First-principles data

Formula  Space group  System  Method  Remark  Result
metathesis reaction WCl$_5$ + SiH(CH$_3$)$_3$ → WHCl$_4$ + SiCl(CH$_3$)$_3$ in the gas phase  -  -  transition-state theory with Eckart tunneling on r2SCAN-D4//ωB97X-D3(BJ)  not checked against measurements; strong spin-orbit coupling is left out  log10 of the rate constant in cm³ molecule⁻¹ s⁻¹ (100 °C, high-pressure limit) -19.3; log10 of the rate constant in cm³ molecule⁻¹ s⁻¹ (200 °C, high-pressure limit) -18.4; log10 of the rate constant in cm³ molecule⁻¹ s⁻¹ (300 °C, high-pressure limit) -17.7; log10 of the rate constant in cm³ molecule⁻¹ s⁻¹ (400 °C, high-pressure limit) -17.3
amorphous InGaZnO$_4$  -  Zn atom (bonded to 5 O; 3.00 Å from the defect) at an O vacancy holding one H (charge -1; as H on metal; the missing O was bonded to 1 In and 3 Zn; nearest metals In at 1.4 Å, Zn at 2.2 Å, Zn at 2.4 Å, Zn at 3.0 Å and In at 3.2 Å)  DFT-r2SCAN  not checked against measurements; a learned potential made the glass; metals trap two of the electrons, and in HSE06 such forms are almost never as stable as charge +1; includes a lasting rearrangement of the glass; without the cell's charged background, about 0.2 eV higher per unit of positive charge; with the core hole its sign may differ  initial-state Zn 1s binding-energy shift (relative to its element's mean in the defect-free film) 0.47 eV; initial-state Zn 1s binding-energy shift (relative to the same atom without the defect) 0.41 eV
polar orthorhombic (Pca21) Hf0.5Zr0.5O2 with La on 6.25% of the cation sites and Ta on 6.25% of the cation sites  -  stress-free, one quasi-random Hf14Zr14La2Ta2O64 cell  HSE06 on r2SCAN+rVV10 geometries  not checked against measurements  calculated band gap (counting any defect levels) 5.26 eV
the (11-27)[1-100] symmetric tilt grain boundary in hcp Zr  -  -  RPBE  not checked against measurements; may depend on the cell's size; the boundary is a wide layer  work of separation 2.65 J/m²
carbon-depositing step CCHCHCHCC* → CCHCHCHC* + C* on the (0001) face of ruthenium  -  -  rev-vdW-DF2  not checked against measurements  reaction energy (each species adsorbed separately) -0.71 eV
amorphous Al$_2$O$_3$ bearing 7.2 OH groups per square nanometer  -  surface O atom (bonded to H and 2 Al; donating an H bond to O; 2.5 Å below the adsorbate-free surface's top heavy atom) beside reacted CF3COOH (split into C2F3O2 (on Al) and H (on O)), coverage 0.90 per nm²  PBEsol ΔSCF on r2SCAN+rVV10 geometries  its lab check passed, but had no case like this; one small patch, and a learned potential made the glass; the surface is metastable, as it has a lower form; other products may be lower  core-level O 1s binding energy (from the vacuum level of the adsorbate-free surface, calibrated to one measured line) 538.05 eV; core-level O 1s binding-energy shift (relative to the substrate's own line) 2.01 eV
polar orthorhombic (Pca21) ZrO2 with uncompensated vacancies on 1.56% of the O sites  -  (001) film at +2% biaxial strain, Zr32O63 cell, single domain, axis 1 the long one and 3 along the polarization as counted from fluorite  r2SCAN+rVV10  -  clamped-ion piezoelectric constant e33 0.62 C/m²; internal-strain part of the piezoelectric constant e33 -3.08 C/m²; clamped-ion elastic constant C33 397 GPa
gas-phase DEA channel CF$_3$CF=CHF + e⁻ → CHFCFCF$_2$⁻ + F  -  parent molecule: (Z)-1,2,3,3,3-pentafluoropropene  r2SCAN-D4//ωB97X-D3(BJ)  not checked against measurements  thermochemical threshold energy at 0 K 3.69 eV
SiClN(CH3)2 adsorbed on Ru/Si-terminated CsCl-type RuSi(110)  -  -  r2SCAN+rVV10//rev-vdW-DF2  the same calculation in rev-vdW-DF2 missed its lab check  formation energy (against CH4(g), NH3(g), SiH4(g), HCl(g) and H2(g)) -0.79 eV
gas-phase reaction BiMe2(NiPr2) → BiMe2 + NiPr2  -  -  a collision-limit estimate on ωB97M(2)//PBE0-D3(BJ)  not checked against measurements  log10 of an upper bound on the high-pressure rate constant in s⁻¹ (200 °C) -0.2; log10 of an upper bound on the high-pressure rate constant in s⁻¹ (300 °C) 3.2; log10 of an upper bound on the high-pressure rate constant in s⁻¹ (400 °C) 5.6
wurtzite InN  P63mc  interstitial Co, with chemical potentials relative to the elements of -0.07 eV for Co  r2SCAN with HSE06 band edges  an unsure finite-size correction; a lower state may be missing; not checked against measurements  formation energy with Fermi level at valence band top (charge +3) 0.35 eV; formation energy with Fermi level at valence band top (charge +2) 0.41 eV; formation energy with Fermi level in mid gap 1.08 eV
ZrF$_4$ (bulk)  C2/c  etch reaction ZrF4(s) + CH4(g) → ZrF3(CH3)(g) + HF(g)  HSE06-D3(BJ)//r2SCAN+rVV10  only r2SCAN+rVV10 has a lab check's verdict  overall reaction energy per atom removed 4.55 eV
amorphous 1:1:2 indium-gallium-zinc oxide  -  O atom (bonded to 2 In and 1 Ga; 3.40 Å from the defect) at an O vacancy holding two H (charge +2; as one H on metal and a hydroxyl; the missing O was bonded to 2 In and 2 Zn; nearest metals Zn at 1.8 Å, In at 2.1 Å, In at 2.4 Å, Zn at 3.0 Å and Ga at 3.4 Å)  DFT-r2SCAN  not checked against measurements; a learned potential made the glass; without the cell's charged background, about 0.2 eV higher per unit of positive charge; with the core hole its sign may differ  initial-state O 1s binding-energy shift (relative to its element's mean in the defect-free film) 0.45 eV; initial-state O 1s binding-energy shift (relative to the same atom without the defect) 0.27 eV
NO adsorbed on the Rh(111) surface  -  -  optB88-vdW//rev-vdW-DF2  the same calculation in rev-vdW-DF2 missed its lab check  adsorption energy (negative if bound) -2.60 eV; formation energy (against NH3(g), H2O(g) and H2(g)) 1.49 eV
single Co atom adsorbed on clean GaN(10$\bar{1}$0)  -  unreacted with the surface  rev-vdW-DF2  the same calculation in r2SCAN+rVV10 missed its lab check  binding energy against the free atom (positive if bound) 2.56 eV
threefold-coordinated Ge with a dangling bond, bonded to two Ge and one Si, near the interface of SiO$_2$ on strain-relaxed Si$_{0.25}$Ge$_{0.75}$(001)  -  0.5 Å into the Si0.25Ge0.75 from interface 2  DFT-HSE06  one site in one model; this method failed its lab check on Si and SiC  transition level above valence band of Si0.25Ge0.75 (0/-1) 0.01 eV; transition level below conduction band of Si0.25Ge0.75 (0/-1) 0.82 eV; transition level above valence band of amorphous SiO2 (0/-1) 4.40 eV; transition level below conduction band of amorphous SiO2 (0/-1) 3.08 eV